- B$_{2}$PAs (110) surface (I$\bar{4}$2d, tetragonal), 6.6 Å thick: HSE E$_{surf}$ 1.88 J/m²
- strontium palladium phosphide SrPdP (P2$_{1}$3, cubic), (001) face, 12.7 Å thick: r2SCAN+SOC (remark: doubtful: it includes the strain energy of another functional's geometry) E$_{surf}$ 1.00 J/m²
- HfLaSbO$_{6}$ (11$\bar{2}$0) surface (P312, trigonal), 8.1 Å thick: SevenNet-l3i5 (machine-learned potential) E$_{surf}$ 1.17 J/m²
- rubidium magnesium antimonide RbMgSb (P4/nmm, tetragonal), (100) face, 7.3 Å thick: DFT-LDA E$_{surf}$ 0.53 J/m²
- YPd$_{3}$Au$_{4}$ intermetallic (Immm, orthorhombic), (100) face, 9.9 Å thick: r2SCAN+SOC E$_{surf}$ 1.38 J/m²
- VMo$_{2}$ intermetallic (I4/mmm, tetragonal), (001) face, 4.6 Å thick: GGA-PBEsol E$_{surf}$ 3.80 J/m²
- MgLa$_{2}$Zn intermetallic (Fm$\bar{3}$m, cubic), (110) face, 5.4 Å thick: PET-MAD-S 1.6 (machine-learned potential) E$_{surf}$ 0.78 J/m²
- hafnium niobium nitride Hf$_{4}$NbN$_{4}$ (I4/m, tetragonal), (001) face, 4.5 Å thick: HSEsol (remark: doubtful: it includes the strain energy of another functional's geometry) E$_{surf}$ 2.00 J/m²
- FePt2Ni6 (C2/m), (001) surface, 21.6 Å film: HSE (remark: doubtful: it includes the strain energy of another functional's geometry) E$_{surf}$ 1.60 J/m²
- Mg3Sc4Hf (P4/mmm), (110) surface, 9.1 Å film: r²SCAN E$_{surf}$ 1.22 J/m²
- La$_{2}$Y$_{3}$ intermetallic (R$\bar{3}$m, rhombohedral), (11$\bar{2}$0) face, 5.4 Å thick: r²SCAN E$_{surf}$ 1.02 J/m²
- Mg$_{5}$Zn$_{4}$Al$_{4}$ intermetallic (I4/m, tetragonal), (101) face, 11.3 Å thick: PET-OMAD-S (machine-learned potential) E$_{surf}$ 0.90 J/m²
- Ti5Rh4Pt (P4/mmm), (110) surface, 4.1 Å film: HSEsol (remark: doubtful: it includes the strain energy of another functional's geometry) E$_{surf}$ 2.23 J/m²
- La$_{6}$RhCo$_{2}$ intermetallic (P$\bar{3}$1m, trigonal), (11$\bar{2}$0) face, 13.9 Å thick: HSE (remark: doubtful: it includes the strain energy of another functional's geometry) E$_{surf}$ 0.85 J/m²
- RhAg2Zn5 (I4/mmm), (100) surface, 3.9 Å film: HSE (remark: doubtful: it includes the strain energy of another functional's geometry) E$_{surf}$ 1.00 J/m²
- Sc$_{2}$In$_{3}$ intermetallic (P4/m, tetragonal), (100) face, 17.7 Å thick: r²SCAN E$_{surf}$ 1.06 J/m²
- BaZnGa intermetallic (Pnma, orthorhombic), (010) face, 7.3 Å thick: GGA-PBEsol E$_{surf}$ 0.67 J/m²
- RhCoZnSn intermetallic (F$\bar{4}$3m, cubic), (110) face, 8.6 Å thick: r²SCAN (remark: doubtful: it includes the strain energy of another functional's geometry) E$_{surf}$ 1.24 J/m²
- Ag$_{7}$Cu$_{2}$ intermetallic (P$\bar{1}$, triclinic), (001) face, 12.0 Å thick: GGA-PBEsol E$_{surf}$ 1.33 J/m²
- MgB (R-3m), (11-20) surface, 9.4 Å film: HISS (remark: doubtful: it includes the strain energy of another functional's geometry) E$_{surf}$ 1.83 J/m²
- RuAl$_{12}$ intermetallic (Im$\bar{3}$, cubic), (001) face, 7.5 Å thick: HSE (remark: doubtful: it includes the strain energy of another functional's geometry) E$_{surf}$ 1.16 J/m²
- AgCuSn (F-43m), (110) surface, 6.4 Å film: PET-MAD-S 1.6 (machine-learned potential) E$_{surf}$ 0.91 J/m²
- KCuS (Pnma), (001) surface, 15.5 Å film: r2SCAN+D3(BJ)-ATM E$_{surf}$ 0.43 J/m²
- Rh$_{2}$Ni intermetallic (Pmmn, orthorhombic), (001) face, 15.5 Å thick: r²SCAN E$_{surf}$ 2.42 J/m²
- AuAg$_{8}$ intermetallic (I4/mmm, tetragonal), (110) face, 6.1 Å thick: HSE (remark: doubtful: it includes the strain energy of another functional's geometry) E$_{surf}$ 0.88 J/m²
- CaCsSbBr$_{6}$ (11$\bar{2}$0) surface (P312, trigonal), 3.7 Å thick: HSE E$_{surf}$ 0.15 J/m²
- NbMo$_{4}$ intermetallic (I4/m, tetragonal), (100) face, 10.6 Å thick: GGA-PBEsol E$_{surf}$ 3.39 J/m²
- CaAu$_{2}$Al intermetallic (R$\bar{3}$m, rhombohedral), (11$\bar{2}$0) face, 4.5 Å thick: SG4 (remark: doubtful: it includes the strain energy of another functional's geometry) E$_{surf}$ 0.98 J/m²
- AlIn$_{2}$NiIr$_{2}$Ti$_{3}$ (010) surface (Amm2, orthorhombic), 6.3 Å thick: PET-OMat-S (machine-learned potential) E$_{surf}$ 1.60 J/m²
- tantalum nickel germanide TaNiGe (Pnma, orthorhombic), (100) face, 12.4 Å thick: SevenNet-0 (machine-learned potential) E$_{surf}$ 2.14 J/m²
- LaSeCl (100) surface (Pnma, orthorhombic), 7.5 Å thick: HSE E$_{surf}$ 0.65 J/m²
- Ca$_{3}$Mg$_{2}$In$_{3}$ intermetallic (Immm, orthorhombic), (010) face, 12.3 Å thick: r²SCAN E$_{surf}$ 0.65 J/m²